First-principles data

compound	space group	system	theory	remark	result	measured
GaAlPSb	P3m1, no. 156	neutral Al on the Ga site (site 3 of 3), 48-atom cell, chemical potentials of the pure elements	PET-OMat-S (machine-learned potential)	-	E_f -0.09 eV	-
Pd4Al	P213	(001) surface, 6.6 Å film	r2SCAN meta-GGA	-	work function φ 4.67 eV	-
Ni₇Cu₃	C2/m, no. 12	(100) slab, 12.3 Å thick film	HSE06 hybrid DFT	-	magnetic moment 0.58 μ_B/atom	-
TaNb₂Ru₅	Pbam, no. 55	(100) slab, 5.4 Å thick film	r²SCAN+SOC	-	work function φ 4.17 eV	-
Pu	Fddd, no. 70	-	DFT (PBEsol)	-	calculated bandgap 0.00 eV	band gap = 0 eV (γ, orthorhombic, metallic, no gap)
Y₃NiIn₃Sn₂	P6̄2m, no. 189	-	mBEEF	-	DOS near EF (about ±0.2 eV) 0.532 states/eV per atom	-
Rb₃TaS₂Se₂	Fmm2, no. 42	neutral Rb vacancy (next to 4 S and 2 Se), 32 atoms/cell	DFT (PBEsol)	-	calculated widest band gap in the vicinity of the Fermi level 2.437 eV; calculated ε(lowest unoccupied) − ε(highest occupied) 0.000 eV	-
MnCoPdNi	P4₂/mmc, no. 131	Au at the Co position, 1/8 substitution	r2SCAN meta-GGA	-	DOS near EF (about ±0.4 eV) 0.568 states/eV per atom; near-EF spin polarization -50.09 %; total spin moment per cell 52.83 μB; maximum atom-resolved spin moment 3.930 μB	-
Rb₂HOBr	P2₁/m, no. 11	(010) slab, 6.6 Å thick film	HSE06 hybrid DFT	-	ionisation energy 5.38 eV	-
La₄H₈Br₃Cl	Pm, no. 6	-	r²SCANh	doubtful: it includes the strain energy of another functional's geometry	mixing enthalpy with respect to R3̄m LaH₂Br and R3̄m LaH₂Cl 0.330 meV atom⁻¹	-
Ca3Pt6PdB2	C2/m	neutral Ca vacancy (20-fold site), 36-atom cell, from the pure elements	r2SCAN meta-GGA	-	E_f 2.99 eV	-
La3CrAlS7	P63	-	r2SCAN meta-GGA	-	maximum atom-resolved spin moment 3.550 μB	-
Hf₂Ge	I4/mcm, no. 140	Ta at the Hf position, 1/16 substitution	r2SCAN meta-GGA	-	DOS near EF (about ±0.4 eV) 0.369 states/eV per atom	-
ScZr2N3	P-3m1	(10-10) surface, 11.1 Å film	r2SCAN meta-GGA	-	work function φ 3.99 eV	-
La₆NiSn₂	Fm3̄m, no. 225	-	SG4	-	DOS near EF (about ±0.2 eV) 0.978 states/eV per atom	-
ScRh₃C	Pm3̄m, no. 221	Ti at the Sc position, 1/8 substitution	r2SCAN meta-GGA	doubtful	substitution energy 1.41 eV	-
CaPt₄Ag	F4̄3m, no. 216	neutral H interstitial, 24-atom cell, chemical potentials of the pure elements	BEEF-vdW	doubtful: it includes the strain energy of another functional's geometry	E_f 0.71 eV	-
Hf₄PtS₁₀	C2/m, no. 12	nanosheet, 1 layer thick	rVV10	-	ionisation energy 6.41 eV	-
Sc3BiSe6	P21/m	-	r2SCAN meta-GGA	-	V/N 24.2 Å³ per atom	-
La₆Sn₂NO	Fm3̄m, no. 225	Bi at the Sn position, 1/8 substitution	r2SCAN meta-GGA	-	substitution energy 0.06 eV	-
Cu3Au-type Pt₃Sn	-	Cu at the Sn position, doped with 12.5% copper	DFT-LDA	-	DOS near EF (about ±0.4 eV) 0.517 states/eV per atom	-
WMo₃Se₄Te₄	Cm, no. 8	nanosheet, 2 layers thick	HSEsol	doubtful	ionisation energy 5.92 eV	-
Pd₉Ni₂Te	P4/mmm, no. 123	Mn at the Pd position (site 2 of 4), 1/18 substitution	r²SCAN+rVV10	doubtful: the cells may be in different spin or electronic states, so their differences needn't come from the stated change	DOS near EF (about ±0.4 eV) 0.840 states/eV per atom; near-EF spin polarization -31.86 %; total spin moment per cell 11.97 μB; maximum atom-resolved spin moment 4.199 μB	-
NpAl2	Fd-3m	Zr substituting for Np, 1 in 8	DFT (PBEsol)	-	substitution energy -1.23 eV	-
Ru₅Rh	C2/m, no. 12	neutral Ru vacancy (site 5 of 5), 36 atoms/cell	r2SCAN meta-GGA	-	mean outward relaxation of the nearest neighbours around the defect -0.016 angstrom; largest host-atom relaxation distance 0.047 angstrom	-
Sc2ZrAl6	P6/mmm	neutral Al-on-Sc antisite, 54-atom cell, from the pure elements	r²SCAN+D3(BJ)	-	E_f 2.02 eV	-
Zr₃ZnIn₂	P4/mmm, no. 123	-	HSE06 hybrid DFT	-	DOS near EF (about ±0.4 eV) 0.518 states/eV per atom	-
SrFeB	P4/nmm	Ca substituting for Sr, 1 in 8	PBEsol+DMFT	-	largest long-lived d-shell local moment in the paramagnetic state 0.562 μB; largest instantaneous d-shell moment m_inst 1.746 μB	-
In4BiTe3	I4/mmm	P substituting for Te (site 1 of 2), 1 in 12	r²SCAN+SOC	doubtful: it includes the strain energy of another functional's geometry	substitution energy 0.85 eV	-
ZrGa₂	Cmmm, no. 65	(010) slab, 12.8 Å thick film	DFT (PBEsol)	-	calculated bandgap 0.00 eV	-
SrSiO₃	Pna2₁, no. 33	-	rigid-ion Morse (force field)	-	softest optical mode frequency at q = 0 (negative if unstable) 14.14 cm-1	-
Na₂HfI₆	R3̄, no. 148	nanosheet, 1 layer thick	r²SCAN+D3(BJ)	-	cleavage energy 0.18 J m-2	-